{"compound": "orthorhombic Sr2CaWN4", "space_group": "Pmn21, no. 31", "system": "Ta on the W site (Ta_W), sublattice concentration 1/4", "method": "TASK", "net spin moment of the cell [μB]": 1, "largest spin moment on one atom [μB]": 0.299}
{"compound": "orthorhombic In3Al2AsSb4", "space_group": "Imm2, no. 44", "system": "neutral Sb vacancy (V_Sb) (site 3 of 4), periodic cell with 30 atoms", "method": "r2SCAN meta-GGA", "remark": "doubtful: the moment doesn't fit the electron count, so bands are partly filled on this k-mesh", "net spin moment of the cell [μB]": 0.531, "largest spin moment on one atom [μB]": 0.075}
{"compound": "orthorhombic Ga6N3P2As", "space_group": "C222, no. 21", "system": "Si on the P site (Si_P), sublattice concentration 1/4", "method": "DFT (PBEsol)", "remark": "doubtful", "net spin moment of the cell [μB]": 0.124, "largest spin moment on one atom [μB]": 0.021}
{"compound": "trigonal SnNb2MoS8", "space_group": "P3m1, no. 156", "system": "Ta on the Nb site (Ta_Nb) (site 2 of 2), sublattice concentration 1/6", "method": "HSE06+D3(BJ)", "remark": "doubtful", "net spin moment of the cell [μB]": 5.752}